Calculated properties

As1 Sn3 Te2 in No. 12 by GAM → density of states within about 0.4 eV of the Fermi energy 0.429 states/eV per atom